DFT results

- rhombohedral Ir3La (space group R-3m): r2SCAN ωp,mid/ωp,max (principal values) 0.96, solar absorption efficiency of a flat surface 36 %, T_vis (daylight, 10 nm thick film) 15 %, quasi-static Q_LSPR (−ε1/ε2) at 633 nm 0.21, optical reflectivity at a wavelength of 633 nm 66 %, ΔR between polarizations at 633 nm 5 points
- Cu7Ge (space group Fm-3m): r2SCAN ωp,mid/ωp,max (principal values) 1, solar absorption efficiency of a flat surface 23 %, T_vis (daylight, 10 nm thick film) 29 %, quasi-static Q_LSPR (−ε1/ε2) at 532 nm 0.92, optical reflectivity at a wavelength of 532 nm 68 %, ΔR between polarizations at 532 nm 0 points
- tetragonal Cr2La3N6 (space group I4/mmm): r2SCAN ωp,mid/ωp,max (principal values) 1, solar absorption efficiency of a flat surface 60 %, T_vis (daylight, 200 nm thick film) 0.00 %, quasi-static Q_LSPR (−ε1/ε2) at 555 nm 0.00, optical reflectivity at a wavelength of 555 nm 30 %, ΔR between polarizations at 555 nm 1 points
- orthorhombic Sc5Si6 (space group Cmmm): r2SCAN ωp,mid/ωp,max (principal values) 0.53, solar absorption efficiency of a flat surface 47 %, T_vis (daylight, 10 nm thick film) 25 %, quasi-static Q_LSPR (−ε1/ε2) at 633 nm 0.00, optical reflectivity at a wavelength of 633 nm 53 %, ΔR between polarizations at 633 nm 4 points
- cubic Cu3Ir (space group Pm-3m): r2SCAN ωp,mid/ωp,max (principal values) 1, solar absorption efficiency of a flat surface 31 %, T_vis (daylight, 10 nm thick film) 25 %, quasi-static Q_LSPR (−ε1/ε2) at 633 nm 0.62, optical reflectivity at a wavelength of 633 nm 67 %, ΔR between polarizations at 633 nm 0 points
- orthorhombic Zr3S4 (space group Cmmm): r2SCAN ωp,mid/ωp,max (principal values) 0.81, solar absorption efficiency of a flat surface 37 %, T_vis (daylight, 10 nm thick film) 65 %, quasi-static Q_LSPR (−ε1/ε2) at 633 nm 1.44, optical reflectivity at a wavelength of 633 nm 69 %, ΔR between polarizations at 633 nm 5 points
- hexagonal Al2Ir3Pr (space group P6/mmm): r2SCAN ωp,mid/ωp,max (principal values) 0.46, solar absorption efficiency of a flat surface 36 %, T_vis (daylight, 10 nm thick film) 25 %, quasi-static Q_LSPR (−ε1/ε2) at 633 nm 0.23, optical reflectivity at a wavelength of 633 nm 58 %, ΔR between polarizations at 633 nm 31 points
- orthorhombic Al2Cu5Pd (space group Pbam): r2SCAN ωp,mid/ωp,max (principal values) 0.97, solar absorption efficiency of a flat surface 25 %, T_vis (daylight, 200 nm thick film) 0.00 %, quasi-static Q_LSPR (−ε1/ε2) at 555 nm 0.62, optical reflectivity at a wavelength of 555 nm 55 %, ΔR between polarizations at 555 nm 5 points
- Y3MnCo8 (space group R-3m): r2SCAN ωp,mid/ωp,max (principal values) 1, solar absorption efficiency of a flat surface 37 %, T_vis (daylight, 10 nm thick film) 22 %, quasi-static Q_LSPR (−ε1/ε2) at 633 nm 0.27, optical reflectivity at a wavelength of 633 nm 61 %, ΔR between polarizations at 633 nm 5 points
- Sb3Te2 (space group P-3m1), wavelength: 633, thickness: 10: r2SCAN (remark: only rough, in a semimetal) ωp,mid/ωp,max (principal values) 1
- tetragonal Pd8Fe (space group I4/mmm): r2SCAN ωp,mid/ωp,max (principal values) 1, solar absorption efficiency of a flat surface 27 %, T_vis (daylight, 10 nm thick film) 20 %, quasi-static Q_LSPR (−ε1/ε2) at 633 nm 0.80, optical reflectivity at a wavelength of 633 nm 73 %, ΔR between polarizations at 633 nm 1 points
- orthorhombic Pu2Si3 (space group Cmcm): r2SCAN ωp,mid/ωp,max (principal values) 0.68, solar absorption efficiency of a flat surface 47 %, T_vis (daylight, 200 nm thick film) 0.00 %, quasi-static Q_LSPR (−ε1/ε2) at 555 nm 0.00, optical reflectivity at a wavelength of 555 nm 51 %, ΔR between polarizations at 555 nm 6 points
- cubic SnPr3N (space group Pm-3m): r2SCAN ωp,mid/ωp,max (principal values) 1, solar absorption efficiency of a flat surface 50 %, T_vis (daylight, 10 nm thick film) 33 %, quasi-static Q_LSPR (−ε1/ε2) at 633 nm 0.00, optical reflectivity at a wavelength of 633 nm 47 %, ΔR between polarizations at 633 nm 0 points
- hexagonal Ti2SbP (space group P63/mmc): r2SCAN ωp,mid/ωp,max (principal values) 1, solar absorption efficiency of a flat surface 48 %, T_vis (daylight, 200 nm thick film) 0.00 %, quasi-static Q_LSPR (−ε1/ε2) at 555 nm 0.00, optical reflectivity at a wavelength of 555 nm 42 %, ΔR between polarizations at 555 nm 3 points
- MnCo2Ga3 (space group P4/mmm): r2SCAN ωp,mid/ωp,max (principal values) 1, solar absorption efficiency of a flat surface 46 %, T_vis (daylight, 10 nm thick film) 29 %, quasi-static Q_LSPR (−ε1/ε2) at 633 nm 0.00, optical reflectivity at a wavelength of 633 nm 50 %, ΔR between polarizations at 633 nm 3 points
- monoclinic IrRh2Te6 (space group C2/m): r2SCAN ωp,mid/ωp,max (principal values) 0.99, solar absorption efficiency of a flat surface 48 %, T_vis (daylight, 10 nm thick film) 18 %, quasi-static Q_LSPR (−ε1/ε2) at 633 nm 0.00, optical reflectivity at a wavelength of 633 nm 53 %, ΔR between polarizations at 633 nm 6 points
- rhombohedral TiHfN2 (space group R-3m): r2SCAN ωp,mid/ωp,max (principal values) 1, solar absorption efficiency of a flat surface 21 %, T_vis (daylight, 10 nm thick film) 62 %, quasi-static Q_LSPR (−ε1/ε2) at 633 nm 3.09, optical reflectivity at a wavelength of 633 nm 85 %, ΔR between polarizations at 633 nm 3 points
- hexagonal ZrYN (space group P-6m2): r2SCAN ωp,mid/ωp,max (principal values) 1, solar absorption efficiency of a flat surface 50 %, T_vis (daylight, 10 nm thick film) 31 %, quasi-static Q_LSPR (−ε1/ε2) at 633 nm 0.00, optical reflectivity at a wavelength of 633 nm 46 %, ΔR between polarizations at 633 nm 7 points
- NiAuGe2 (space group P-3m1): r2SCAN ωp,mid/ωp,max (principal values) 1, solar absorption efficiency of a flat surface 33 %, T_vis (daylight, 10 nm thick film) 25 %, quasi-static Q_LSPR (−ε1/ε2) at 633 nm 0.42, optical reflectivity at a wavelength of 633 nm 64 %, ΔR between polarizations at 633 nm 4 points
- orthorhombic Mo5Ta6Ti (space group Cmmm): r2SCAN+rVV10 ωp,mid/ωp,max (principal values) 0.86, solar absorption efficiency of a flat surface 34 %, T_vis (daylight, 10 nm thick film) 26 %, quasi-static Q_LSPR (−ε1/ε2) at 633 nm 0.15, optical reflectivity at a wavelength of 633 nm 54 %, ΔR between polarizations at 633 nm 3 points
- orthorhombic PtNbGe (space group Pnma): r2SCAN ωp,mid/ωp,max (principal values) 0.98, solar absorption efficiency of a flat surface 47 %, T_vis (daylight, 10 nm thick film) 20 %, quasi-static Q_LSPR (−ε1/ε2) at 633 nm 0.00, optical reflectivity at a wavelength of 633 nm 51 %, ΔR between polarizations at 633 nm 7 points
- hexagonal BiCuSr (space group P63/mmc): r2SCAN+rVV10 (remark: only rough, in a semimetal) ωp,mid/ωp,max (principal values) 1
- monoclinic Nb5HfC5 (space group C2/m): r2SCAN ωp,mid/ωp,max (principal values) 0.97, solar absorption efficiency of a flat surface 46 %, T_vis (daylight, 10 nm thick film) 22 %, quasi-static Q_LSPR (−ε1/ε2) at 633 nm 0.00, optical reflectivity at a wavelength of 633 nm 52 %, ΔR between polarizations at 633 nm 4 points
- Hf3Si2 (space group P4/mbm): r2SCAN ωp,mid/ωp,max (principal values) 0.82, solar absorption efficiency of a flat surface 48 %, T_vis (daylight, 10 nm thick film) 26 %, quasi-static Q_LSPR (−ε1/ε2) at 633 nm 0.00, optical reflectivity at a wavelength of 633 nm 49 %, ΔR between polarizations at 633 nm 0 points